{"compound": "HfAuGa", "space_group": "F-43m", "system": "+2% biaxial strain in the (001) plane", "method": "DFT (PBEsol)", "calculated min. direct gap [eV]": 0.719}